Calculated properties

| Formula | Space group | Case | Method | Remark | E_surf [J m-2] |
|---|---|---|---|---|---|
| wurtzite ZnO | P63mc | (10-10) surface, 8.4 Å film | PBE+D4 | doubtful: it includes the strain energy of another functional's geometry | 1.19 |